[r2SCAN meta-GGA] La2Rh4InGe3 (#115): optical dielectric constant (real part, 633 nm) = 0.48, imaginary part of the dielectric function at 633 nm = 16
[r2SCAN meta-GGA] Ru2VGa (#225): optical dielectric constant (real part, 633 nm) = 40, imaginary part of the dielectric function at 633 nm = 49
[r2SCAN meta-GGA] La2Pd3ZnAl4 (P-4m2): optical dielectric constant (real part, 633 nm) = -7.3, imaginary part of the dielectric function at 633 nm = 13
[r2SCAN+rVV10] Hg2PaCl5 (I4/mmm): optical dielectric constant (real part, 633 nm) = 1.7, imaginary part of the dielectric function at 633 nm = 0.16